Calculated properties

When B2 AgSc(110) surface (Pm3̄m) (12.0 Å film) is calculated with r2SCAN meta-GGA, the average nearest-neighbor distance ⟨d_NN⟩ is 2.892 Å, the film thickness measured between the outermost atomic centers is 9.668 Å and the shortest interatomic distance is 2.833 Å.
We ran GGA-PBEsol on AlMoNbTi(110) surface (P4mm) (6.9 Å film) and found that its surface formation energy is 2.38 J/m².